When a $\mathrm{H_{i}}$ center in o-HfO$_{2}$ (No. 29) (total magnetic moment 1 μB for q = 0 and 0 μB for q = -1, metastable configuration at q = 0) is calculated with r2SCAN (remark: one charge is never the lowest (negative U); from an extrapolated curve; such barriers missed their lab check, and real ones can be far lower), the ΔE$_{b}$ for electron capture, q = 0 (classical, from potential energy curves along the configuration coordinate) is 0.07 eV and the hole capture barrier E$_{b}$ (classical, CCD, initial charge state q = -1) is 0.01 eV.